Relaxed structures from a DFT study of the gas-phase oxidative addition IrH(PF3)3 + HI → IrH2I(PF3)3

They can include metastable forms and fragments. Learned potentials proposed many of the starting structures.

A free molecule (9 F, 2 H, 1 I, 1 Ir and 3 P atoms, singlet), relaxed in ωB97X-D3(BJ):
16
pbc="F F F"
Ir -0.138 0.129 0.333
F 2.099 1.187 2.401
P 1.594 1.367 0.955
F 2.937 1.257 0.192
F 1.419 2.907 0.937
F -3.353 -0.261 0.125
P -2.03 -1.03 0.372
F -2.233 -2.205 -0.615
F -2.389 -1.732 1.697
F -0.012 0.736 -2.892
P 0.462 -0.261 -1.796
F 1.971 -0.301 -2.146
F 0.008 -1.584 -2.465
H -0.949 1.451 -0.046
H -0.586 0.442 1.861
I 1.2 -2.1 1.087

The reactants' complex (9 F, 2 H, 1 I, 1 Ir and 3 P atoms, singlet), relaxed in ωB97X-D3(BJ):
16
pbc="F F F"
Ir -0.066 -0.443 0.096
F -0.266 1.272 2.838
P 0.069 -0.137 2.243
F 1.47 -0.329 2.903
F -0.738 -0.998 3.278
F 3.009 -0.562 -0.805
P 1.563 -0.319 -1.338
F 1.825 1.035 -2.082
F 1.667 -1.265 -2.588
F -1.403 1.783 -1.905
P -1.051 1.475 -0.415
F -2.444 1.808 0.208
F -0.327 2.809 -0.075
H 0.685 -1.839 0.484
I -2.164 -1.98 -0.648
H -1.826 -2.311 -2.191
